Relaxed structures from a DFT study of the gas-phase protolysis Pt(acac)2 + HN(CH3)2 → Pt(N(CH3)2)(acac) + Hacac; Hacac: acetylacetone (enol), acac: acetylacetonate

They can include metastable forms and fragments. Learned potentials proposed many of the starting structures.

The reactants' complex (12 C, 21 H, 1 N, 4 O and 1 Pt atoms, singlet), relaxed in ωB97X-D3(BJ):
39
pbc="F F F"
Pt 0.438 0.474 -0.046
C 1.955 2.484 -3.501
H 1.152 2.202 -4.199
H 2.92 2.449 -4.023
H 1.757 3.515 -3.17
C 1.915 1.564 -2.305
O 0.805 1.583 -1.674
C 3.041 0.793 -1.986
H 3.911 0.902 -2.634
C 3.161 -0.107 -0.908
C 4.456 -0.853 -0.705
H 5.201 -0.62 -1.477
H 4.863 -0.599 0.285
H 4.252 -1.935 -0.707
O 2.265 -0.373 -0.047
C 0.606 -2.731 1.248
H 0.811 -2.624 0.171
H 1.546 -2.506 1.773
H 0.298 -3.766 1.452
C -0.453 -1.735 1.655
O -0.131 -0.471 1.622
C -1.685 -2.162 2.098
H -1.824 -3.233 2.264
C -2.83 -1.308 2.358
C -4 -1.969 3.069
H -4.855 -1.282 3.107
H -3.703 -2.241 4.095
H -4.29 -2.9 2.557
O -2.933 -0.119 2.03
C -1.417 2.703 0.401
H -0.855 2.858 1.331
H -2.446 3.077 0.531
H -0.926 3.251 -0.415
N -1.433 1.264 0.085
H -1.845 0.761 0.893
C -2.275 0.972 -1.087
H -1.824 1.422 -1.983
H -2.336 -0.116 -1.22
H -3.29 1.375 -0.938
